First-principles data

Calculations on wurtsalt N2ZnZr with r2SCAN yield an aa component of the lattice thermal conductivity tensor at 300 K (BTE with r2SCAN force constants) of 8.31 W/m-K, a BTE-calculated b-direction phonon thermal conductivity κ_ph at 300 K in r2SCAN of 8.31 W/m-K, a r2SCAN BTE lattice thermal conductivity along c at 300 K of 7.46 W/m-K, a mean free path above which phonons carry half of the heat at 300 K (Boltzmann transport, r²SCAN) of 20.9 nm, an isotope-pure κ_ph at T = 300 K, averaged over directions (BTE, r2SCAN) of 8.21 W/m-K and a four-phonon scattering rate of heat-carrying phonons normalized to their total rate at 300 K (Boltzmann equation, r2SCAN functional) of 10.0 %.
With HSE06, on the structure from r²SCAN+U, we obtain for α-nickel(II) molybdate an optical permittivity ε_opt of 4.36.
With r2SCAN, we obtain for ZnTe in F-43m (gap: G0W0, wavelength: 589, thickness: 100) a calculated E_P at the smallest direct gap of 15.00 eV.
Calculations on orthorhombic Bi5Pd3Sr2 in Cmc21 with r²SCAN+rVV10 yield a cell volume per atom of 25.9 Å³ per atom.
With r2SCAN, we obtain for a neutral Ag vacancy in delafossite AgScO2 in R-3m a change in total cell magnetization due to one vacancy of 0.00 μB.
With r2SCAN, we obtain for tetragonal Ni4Si in I4/m a λ_ep⟨(ħω)²⟩ in r²SCAN, including any correction for spin–orbit coupling of 110 meV² and a logarithmic average phonon frequency ω_log in r2SCAN, including any spin-orbit correction of 22.0 meV.
With r2SCAN, we obtain for a (010) slab of orthorhombic SrTeO4 (strontium tellurate) in Pbcn an ionisation energy of 5.69 eV.
With r2SCAN, we obtain for hexagonal BrCo2La2 in P-6m2 a hyperbolic bandwidth of 0.00 eV, a chroma of 6, a L* colour parameter of 74, an a* (redness/greenness) of -3, a b* component in CIE L*a*b* color space of 5 and a lowest plasma energy ħω_p over all polarisations of 0.95 eV.
With r²SCAN+U, we obtain for rhombohedral Cu3FeNa4O8 in R-3m a highest Γ-point phonon frequency without LO–TO splitting of 568 cm⁻¹, a ratio of strongest-line to total infrared intensity (I_max/I_tot) of 71 %, an integrated molar absorption coefficient of the strongest IR line of 5513 km/mol per formula unit, a volume-normalized sum of all IR mode intensities of 47.97 km/mol per Å³ and a frequency ω of the phonon with the highest infrared intensity of 384 cm⁻¹.
Calculations on triclinic BaF11Y3 in P-1 with r2SCAN yield a mass density of 5.02 g cm⁻³, a decomposition energy (negative if stable) of 48 meV per atom and a cohesive energy (E_coh) of 6.00 eV atom⁻¹.
With r2SCAN, we obtain for tetragonal AlCu8 in I4/mmm a K_0 of 158 GPa.
Calculations on ThCd3 in P63/mmc with r2SCAN yield a cell volume per atom of 24.8 Å³ per atom.